First-principles data

* Ru(10-10) with 1.1 Cl per nm² on its terrace, etch step *RuCl3 + *Cl → RuCl4(g) (the Ru is an adatom, and takes Cl from the terrace), 0.92 nm² cell: r2SCAN+rVV10 (remark: not checked against measurements; its electronic state is in doubt; r2SCAN+rVV10's magnetism here may be an artefact) reverse barrier height referenced to the adsorbed products 0.06 eV
* 4H-SiC in P63mc, O on C's site next to Sc on Si's site, on the hexagonal site of C and the quasi-cubic site of Si, net spin 0 μB at charge +1 and 1 μB at charge 0: HISS (remark: such values missed their lab check) vertical excitation energy from the defect level to the CBM, initial charge state 0 2.14 eV, vertical PL energy, valence band hole captured by the defect at q = 0 1.54 eV
* gaseous SiCl(NH2)2, name: diamidochlorosilicon: G0W0@ωB97X-D3(BJ)//ωB97X-D3(BJ) (remark: not checked against measurements) ionization energy of occupied level 1, counted from the highest, degenerate levels grouped 8.1 eV, ionization energy of occupied level 2, counted from the highest, degenerate levels grouped 10.5 eV, ionization energy of occupied level 3, counted from the highest, degenerate levels grouped 10.7 eV, ionization energy of occupied level 4, counted from the highest, degenerate levels grouped 11.1 eV, ionization energy of occupied level 5, counted from the highest, degenerate levels grouped 11.8 eV, ionization energy of occupied level 6, counted from the highest, degenerate levels grouped 12.1 eV
* C in Fd-3m, Au on C's site, net spin 2 μB at charge +1 and 3 μB at charge 0: HISS (remark: the spin is unsure; such values missed their lab check) classical (Franck-Condon) emission energy for radiative electron capture at charge +1 3.91 eV, vertical excitation energy from the defect level to the CBM, initial charge state 0 4.29 eV, vertical PL energy, valence band hole captured by the defect at q = 0 1.73 eV, vertical photoionisation energy for hole release from charge state +1 2.11 eV